Q: What does DFT (r2SCAN) give for Na3V5Se10 in P1?
A: The ΔE_hull is 0.0 meV/atom, the atomisation energy per atom is 3.95 eV/atom and the volumetric mass density is 4.59 g cm⁻³.
In experiments on Na0.6VSe2 (alloy, type I, Na0.55TiS2 type, R3m), the density is 4.76 g/cm³ (300 K, X-ray density, X-ray diffraction).

Q: What does DFT (r2SCAN) give for KNaLaNbO5 in P4/nmm?
A: The m_h (∥ ab) is 1.7 mₑ.

Q: What does DFT (r2SCAN) give for recoil-free γ-ray resonance absorption by iridium-193 in BaIrAl2 in R-3m?
A: The Ir isomer shift relative to Ir metal is 0.72 mm/s.

Q: What does r2SCAN+rVV10 give for C8H16Cl2O4Pu in P-1?
A: The electron occupation of the 6d subshell per plutonium atom is 1.6, the occupied Pu 6d band center relative to the valence band maximum is -3.37 eV, the electron occupation of the 5f subshell per plutonium atom is 4.9, the occupied Pu 5f band center relative to the valence band maximum is -1.77 eV, the electron occupation of the 1s subshell per hydrogen atom is 0.7 and the occupied H 1s band center relative to the valence band maximum is -4.44 eV.

Task: estimate the DFT (r2SCAN) result for Li4Bi2O5 in P-1.
Answer: electron occupation of the 6s subshell per bismuth atom 1.5, occupied Bi 6s band center relative to the valence band maximum -8.37 eV, electron occupation of the 6p subshell per bismuth atom 1.6, occupied Bi 6p band center relative to the valence band maximum -3.24 eV, electron occupation of the 2p subshell per oxygen atom 5.2 and occupied O 2p band center relative to the valence band maximum -2.06 eV

Q: What does r2SCAN+rVV10 shifted to the HSE06 gap give for C11H18Cl3N2NbO2 in P-1?
A: The computed offset of the absorption onset above the band gap is 1.38 eV, the optical absorption edge at 10 μm⁻¹ (direct transitions only) is 3.83 eV, the direct optical absorption coefficient α at λ = 589 nm is 0.00 per μm and the ideal solar cell efficiency η (thickness L = 0.5 μm, direct absorption) is 2.1 %.

Task: estimate the r2SCAN+rVV10 result for NbTeBr3 in P2/c.
Answer: K/G 2.38, longitudinal acoustic velocity 2.34 km s⁻¹, shear-wave speed c_s 1.22 km s⁻¹, average acoustic velocity 1.36 km s⁻¹, θ_D 131 K and κ_min 0.28 W/m·K

Task: estimate the r2SCAN+rVV10 result for C15H21BrO2 in P2_1.
Answer: computed bandgap 4.2 eV

Q: What does DFT (r2SCAN) give for CuGaAl in F-43m?
A: The compression modulus is 106 GPa.

Q: What does DFT (r2SCAN) give for Sc5Zn2Sb in I4/mcm?
A: The mean Bader atomic volume of scandium is 14.0 Å³, the mean Bader atomic volume of zinc is 28.6 Å³ and the mean Bader atomic volume of antimony is 39.4 Å³.

Task: estimate the DFT (r2SCAN) result for Pd4Ag3Au4 in Immm.
Answer: unscreened intraband plasma energy 5.56 eV, minimum unscreened ħω_p over polarizations 4.72 eV, −ε_1/ε_2 at 633 nm 0.35, total solar absorptance of an opaque surface 35 %, luminous transmittance of a 10 nm thick film 28 % and bandwidth of hyperbolic dispersion 0.00 eV

Task: estimate the DFT (r2SCAN) result for Zr10Bi7 in P-31m.
Answer: real part of the dielectric function at 633 nm -0.33 and dielectric loss factor ε″ at 633 nm wavelength 18